First-principles data

When V2Rh3Pt (space group Cmmm) ([010], [001] shear strain component = +4.5%) is calculated with MS-B86bl, the density of states within about 0.2 eV of the Fermi level is 0.924 states/eV per atom.
We ran OFR2 on Hf2Ir2Co2InGa (space group P-4m2) (+2% biaxial strain in the (001) plane) and found that its density of states within about 0.2 eV of the Fermi level is 0.623 states/eV per atom.
We ran r²SCAN on CoNiAgCu (space group Pmm2) and found that its density of states within about 0.2 eV of the Fermi level is 0.672 states/eV per atom, its mean Fermi velocity is 4.032 10⁵ m/s, its spin polarisation near the Fermi level is -57.71 %, its shear modulus (Hill average) is 50.62 GPa, its Young's modulus (Hill average) is 136.9 GPa and its largest spin moment on one atom is 2.060 μB.
We ran GGA-PBEsol on Ta2W2Ru (space group I4/mmm) and found that its density of states within about 0.2 eV of the Fermi level is 0.751 states/eV per atom, its shear modulus (Hill average) is 103.8 GPa, its Young's modulus (Hill average) is 277.3 GPa, its elastic constant C11 is 394.8 GPa, its elastic constant C12 is 256.9 GPa and its elastic constant C13 is 200.3 GPa.